Simulation summary

The reaction O-H* + RuCpEt(CO)2 → O-Ru(C5H5)(CO)2* + C2H6 (RuCpEt(CO)2 = dicarbonyl(cyclopentadienyl)(ethyl)ruthenium) on amorphous SiO2 with 4.1 OH per nm² (1.45 nm² cell, gas at 10 Pa) was studied in transition-state theory on r²SCAN+rVV10 (remark: this method missed its lab check on sticking probabilities; an approximate top, which may be no true saddle; one patch of a glass that a learned potential made; the slab has a lower form), where its Arrhenius activation energy for reaction from the adsorbed state (250 °C) equals 1.07 eV, its lg(A/s⁻¹) for the forward reaction of the adsorbed reactant, T = 250 °C equals 14.1, its log10 of the surface reaction rate constant relative to the adsorbed state, k in s⁻¹, T = 250 °C equals 3.8, its lg(k_rev/s⁻¹), T = 250 °C equals -2.2 and its log10 of the reaction probability per surface collision at 250 °C equals -6.1.
An O atom (neighbours Zn at 1.97 Å (which has 4 O), Zn at 2.04 Å (3 O), Zn at 2.07 Å (4 O), In at 2.13 Å (5 O); 2.78 Å from the defect) at an O vacancy (charge 0; the missing O was bonded to 1 Ga and 2 Zn; nearest metals Zn at 1.6 Å, Ga at 1.7 Å, Zn at 1.8 Å, Zn at 2.7 Å and Zn at 3.3 Å) in non-crystalline InGaZnO₄ was studied in DFT-r2SCAN (remark: not checked against measurements; a learned potential made the glass; with the core hole its sign may differ), where its O 1s BE shift (initial state only) vs. mean O BE of the defect-free film equals 0.60 eV and its initial-state chemical shift of the O 1s XPS binding energy from the same atom's defect-free value equals 0.28 eV.
polar orthorhombic (Pca21) Hf₀.₅Zr₀.₅O₂ with Ti on 12.5% of the cation sites ((001) layer biaxially strained by +2%, one Hf₁₄Zr₁₄Ti₄O₆₄ quasirandom cell, no configurational averaging) was studied in HSE06 on r²SCAN+rVV10 geometries (remark: not checked against measurements), where its calculated band-gap energy (counting any defect levels) equals 4.66 eV.
gaseous AsF5 (name: arsenic pentafluoride) was studied in r²SCAN-D4//ωB97X-D3(BJ) (remark: not checked against measurements), where its ionization energy (adiabatic, cation in loosely held pieces) equals 13.62 eV, its EA (vertical) equals 0.65 eV, its adiabatic EA equals 2.79 eV and its VDE of the anion equals 4.33 eV.
A Si atom (bonded to 2 H) of gaseous silylene (SiH2) (isolated molecule) was studied in PBEsol ΔSCF on r²SCAN+rVV10 geometries, where its Si 2p3/2 BE (vs. E_vac, one-point calibration to experiment) equals 108.42 eV and its E_B(Si 2p3/2) − E_B(Si 2p3/2 of Si bonded to 4 H in gas-phase SiH₄) equals 1.32 eV.
the reaction cyclo[CH2CHCHCHCHCH]* → C6H6* + H* on Ru/Si-terminated CsCl-type RuSi(110) was studied in RPBE//rev-vdW-DF2, where its activation energy from the adsorbed reactant equals 0.71 eV.
Mo–O bond cleavage in MoO₂(OH)-OMoO₂OH (MoO₃ cluster model) by HF₂⁻ and NH₄⁺ in aqueous solution (explicit solvation by 3 extra waters, 1 molar etchant in preassociated form, bond from metal to entering group formed first) was studied in ωB97M-V/C-PCM//B3LYP-D4 (remark: this method missed its lab check; the change with temperature is unreliable; the metal has fewer neighbors than in many solids, so may react far more easily than its film; the metal may hold too few waters; ωB97M-V's barriers on metals are below measured ones; forms with a further bridge, which can be much lower, were left out), where its log10 k (Eyring, per bond, k in s⁻¹, 80 °C, 1 M preassociated etchant) equals 10.0.
P-for-Te substitution in a freestanding 2H-phase MoTe₂ monolayer was studied in r²SCAN+rVV10 (remark: not checked against measurements), where its formation energy when neutral (from black P and solid Te) equals 0.61 eV.
An In atom (bonded to 5 O and 1 H; to 6 O without the defect; 2.02 Å from the defect) at an O vacancy holding two H (charge 0; as two H on metals; the missing O was bonded to 2 In and 2 Zn; nearest metals Zn at 2.0 Å, In at 2.1 Å, In at 2.2 Å, Zn at 2.5 Å and Zn at 3.4 Å) in amorphous InGaZnO_x (In/Ga/Zn molar ratio 2/1/1) was studied in DFT-r2SCAN (remark: such values missed their lab check, which had only other elements; a learned potential made the glass), where its C_Q (e²qQ/h) of ¹¹⁵In equals -107 MHz and its quadrupolar asymmetry equals 0.35.
The etch step (*Si)SiF3 → *SiF + SiF2(g) (SiF2 leaving; once the site has reacted with 2 F2) on Si0.5Ge0.5(100)-(2×1), with one F on each dimer atom (at the Si that starts bonded to F at 1.56, F at 1.58, F at 1.59 and Si at 2.34 Å, whose 1.59 Å bond breaks, whose 2.34 Å bond breaks, 1.22 nm² cell) was studied in rev-vdW-DF2//r²SCAN+rVV10 (remark: r2SCAN+rVV10 missed its lab check on desorption; may include the relief of strain in an etched pit; one random arrangement of the alloy), where its energy of reaction to form the isolated products equals 2.01 eV.
gaseous HfEt2 was studied in ωB97M(2)//PBE0-D3(BJ), where its singlet–triplet gap, E(triplet) − E(singlet) equals 49.8 kJ mol⁻¹.
the gas-phase dissociation AlH(tBu)⁺ → AlH⁺ + tBu was studied in ωB97M-V//ωB97X-D3(BJ) (remark: not checked against measurements), where its E_diss at 0 K equals 3.21 eV.
N on Ga's site in wurtzite GaN in P63mc (charge 0, C3v symmetry, local vibrational mode: the 3rd highest of 4 found about its light atoms, 2-fold degenerate, in a phonon gap) was studied in PBEsol at r²SCAN's lattice (remark: its lab check passed, but had no case like this; the structure may be metastable in r2SCAN; further local modes may be missing; may depend on the cell's size and k-points), where its harmonic vibrational frequency equals 494 cm^-1.
Within DFT-r2SCAN, boron in an interstitial position in m-hafnium oxide (charge +1, C1 symmetry, local vibrational mode: the 2nd highest of 2, an asymmetric O-B-O stretch) is found to have a fraction of the mode's kinetic energy localized on the defect's B atom of 0.68, a normalized kinetic energy distribution (KED) weight in the mode for a neighboring O atom 1.43 Å away from the defect's B of 0.20 and a normalized kinetic energy distribution (KED) weight in the mode for a neighboring O atom 1.41 Å away from the defect's B of 0.08.
gaseous Zr(NH2)4 (name: tetraamidozirconium) was studied in ωB97X-D3(BJ), where its q_Hirshfeld(Zr) equals 0.77 e and its net charge of each amido ligand from Hirshfeld population analysis equals -0.19 e.
the reaction Ru(EtCp)(dmpd)* → Ru(dmpd)* + (EtCp)* on Ru(0001) (dmpd: 2,4-dimethylpentadienyl) was studied in RPBE//rev-vdW-DF2 (remark: this method puts whole depositions too far uphill; an adsorbed state has a lower form, perhaps behind a barrier), where its ΔE_rxn (species adsorbed separately) equals -1.31 eV.